When CrTiSiC3 (space group P3m1) is calculated with DFT-PBEsol, the bulk modulus is 189 GPa.
When hexagonal Al₃Fe₂RhZr₃ (space group P6̄2m) is calculated with DFT-PBEsol, the bulk modulus is 155 GPa.